Task: estimate the G0W0@ωB97X-D3(BJ)//ωB97X-D3(BJ) result for gaseous ZrH2Cl2 (name: dichlorodihydridozirconium) (remark: not checked against measurements).
Answer: binding energy of the occupied level numbered 1 from the HOMO, degenerate sets counted once 11.3 eV, binding energy of the occupied level numbered 2 from the HOMO, degenerate sets counted once 11.6 eV, binding energy of the occupied level numbered 3 from the HOMO, degenerate sets counted once 12.4 eV, binding energy of the occupied level numbered 4 from the HOMO, degenerate sets counted once 12.7 eV, binding energy of the occupied level numbered 5 from the HOMO, degenerate sets counted once 12.9 eV and binding energy of the occupied level numbered 6 from the HOMO, degenerate sets counted once 13.4 eV

Task: estimate the G0W0@ωB97X-D3(BJ)//ωB97X-D3(BJ) result for gaseous Rh(iPr-amd)(CO) (name: carbonyl(N,N'-diisopropylacetamidinato)rhodium) (remark: not checked against measurements).
Answer: binding energy of the occupied level numbered 1 from the HOMO, degenerate sets counted once 7.1 eV, binding energy of the occupied level numbered 2 from the HOMO, degenerate sets counted once 7.1 eV, binding energy of the occupied level numbered 3 from the HOMO, degenerate sets counted once 7.9 eV, binding energy of the occupied level numbered 4 from the HOMO, degenerate sets counted once 8.8 eV, binding energy of the occupied level numbered 5 from the HOMO, degenerate sets counted once 8.9 eV and binding energy of the occupied level numbered 6 from the HOMO, degenerate sets counted once 10.2 eV

Task: estimate the G0W0@ωB97X-D3(BJ)//ωB97X-D3(BJ) result for gaseous Sc(SiH3)Cl2 (name: dichloro(silyl)scandium) (remark: not checked against measurements).
Answer: binding energy of the occupied level numbered 1 from the HOMO, degenerate sets counted once 9.3 eV, binding energy of the occupied level numbered 2 from the HOMO, degenerate sets counted once 12.0 eV, binding energy of the occupied level numbered 3 from the HOMO, degenerate sets counted once 12.3 eV, binding energy of the occupied level numbered 4 from the HOMO, degenerate sets counted once 12.3 eV, binding energy of the occupied level numbered 5 from the HOMO, degenerate sets counted once 12.3 eV and binding energy of the occupied level numbered 6 from the HOMO, degenerate sets counted once 12.7 eV

Q: What does G0W0@ωB97X-D3(BJ)//ωB97X-D3(BJ) give for gaseous SiMe3(hfac) (name: (hexafluoroacetylacetonato)trimethylsilane)?
A: The binding energy of the occupied level numbered 1 from the HOMO, degenerate sets counted once is 10.4 eV, the binding energy of the occupied level numbered 2 from the HOMO, degenerate sets counted once is 10.8 eV, the binding energy of the occupied level numbered 3 from the HOMO, degenerate sets counted once is 11.1 eV, the binding energy of the occupied level numbered 4 from the HOMO, degenerate sets counted once is 11.5 eV, the binding energy of the occupied level numbered 5 from the HOMO, degenerate sets counted once is 12.7 eV and the binding energy of the occupied level numbered 6 from the HOMO, degenerate sets counted once is 14.0 eV.

Q: What does G0W0@ωB97X-D3(BJ)//ωB97X-D3(BJ) give for gaseous MoO2S (name: dioxosulfidomolybdenum) (remark: not checked against measurements)?
A: The binding energy of the occupied level numbered 1 from the HOMO, degenerate sets counted once is 9.9 eV, the binding energy of the occupied level numbered 2 from the HOMO, degenerate sets counted once is 10.4 eV, the binding energy of the occupied level numbered 3 from the HOMO, degenerate sets counted once is 11.3 eV, the binding energy of the occupied level numbered 4 from the HOMO, degenerate sets counted once is 11.7 eV, the binding energy of the occupied level numbered 5 from the HOMO, degenerate sets counted once is 13.2 eV and the binding energy of the occupied level numbered 6 from the HOMO, degenerate sets counted once is 13.4 eV.

Q: What does G0W0@ωB97X-D3(BJ)//ωB97X-D3(BJ) give for gaseous PdI (name: palladium monoiodide) (remark: not checked against measurements)?
A: The binding energy of the occupied level numbered 1 from the HOMO, degenerate sets counted once is 8.8 eV, the binding energy of the occupied level numbered 2 from the HOMO, degenerate sets counted once is 9.5 eV, the binding energy of the occupied level numbered 3 from the HOMO, degenerate sets counted once is 10.2 eV, the binding energy of the occupied level numbered 4 from the HOMO, degenerate sets counted once is 10.7 eV, the binding energy of the occupied level numbered 5 from the HOMO, degenerate sets counted once is 10.8 eV and the binding energy of the occupied level numbered 6 from the HOMO, degenerate sets counted once is 11.2 eV.

Q: What does G0W0@ωB97X-D3(BJ)//ωB97X-D3(BJ) give for gaseous Al(acac) (name: (acetylacetonato)aluminium)?
A: The binding energy of the occupied level numbered 1 from the HOMO, degenerate sets counted once is 7.3 eV.

Q: What does G0W0@ωB97X-D3(BJ)//ωB97X-D3(BJ) give for gaseous MoCl5(thf) (name: pentachloro(tetrahydrofuran)molybdenum) (remark: not checked against measurements)?
A: The binding energy of the occupied level numbered 1 from the HOMO, degenerate sets counted once is 9.0 eV, the binding energy of the occupied level numbered 2 from the HOMO, degenerate sets counted once is 10.4 eV, the binding energy of the occupied level numbered 3 from the HOMO, degenerate sets counted once is 10.8 eV, the binding energy of the occupied level numbered 4 from the HOMO, degenerate sets counted once is 10.9 eV, the binding energy of the occupied level numbered 5 from the HOMO, degenerate sets counted once is 11.0 eV and the binding energy of the occupied level numbered 6 from the HOMO, degenerate sets counted once is 11.2 eV.

Task: estimate the G0W0@ωB97X-D3(BJ)//ωB97X-D3(BJ) result for gaseous XeF3 (name: xenon trifluoride) (remark: not checked against measurements).
Answer: binding energy of the occupied level numbered 1 from the HOMO, degenerate sets counted once 12.5 eV, binding energy of the occupied level numbered 2 from the HOMO, degenerate sets counted once 13.1 eV, binding energy of the occupied level numbered 3 from the HOMO, degenerate sets counted once 13.4 eV, binding energy of the occupied level numbered 4 from the HOMO, degenerate sets counted once 14.1 eV, binding energy of the occupied level numbered 5 from the HOMO, degenerate sets counted once 14.6 eV and binding energy of the occupied level numbered 6 from the HOMO, degenerate sets counted once 15.2 eV

Task: estimate the G0W0@ωB97X-D3(BJ)//ωB97X-D3(BJ) result for gaseous SeMe(NHMe) (name: methyl(methylamido)selenium).
Answer: binding energy of the occupied level numbered 1 from the HOMO, degenerate sets counted once 8.5 eV, binding energy of the occupied level numbered 2 from the HOMO, degenerate sets counted once 9.4 eV, binding energy of the occupied level numbered 3 from the HOMO, degenerate sets counted once 11.4 eV, binding energy of the occupied level numbered 4 from the HOMO, degenerate sets counted once 13.2 eV, binding energy of the occupied level numbered 5 from the HOMO, degenerate sets counted once 14.4 eV and binding energy of the occupied level numbered 6 from the HOMO, degenerate sets counted once 14.5 eV

Q: What does G0W0@ωB97X-D3(BJ)//ωB97X-D3(BJ) give for gaseous SnEtCl (name: chloro(ethyl)tin)?
A: The binding energy of the occupied level numbered 1 from the HOMO, degenerate sets counted once is 8.6 eV.

Task: estimate the G0W0@ωB97X-D3(BJ)//ωB97X-D3(BJ) result for gaseous Cu(NH2)2 (name: diamidocopper) (remark: not checked against measurements).
Answer: binding energy of the occupied level numbered 1 from the HOMO, degenerate sets counted once 8.4 eV, binding energy of the occupied level numbered 2 from the HOMO, degenerate sets counted once 8.8 eV, binding energy of the occupied level numbered 3 from the HOMO, degenerate sets counted once 9.7 eV, binding energy of the occupied level numbered 4 from the HOMO, degenerate sets counted once 9.9 eV, binding energy of the occupied level numbered 5 from the HOMO, degenerate sets counted once 10.1 eV and binding energy of the occupied level numbered 6 from the HOMO, degenerate sets counted once 10.2 eV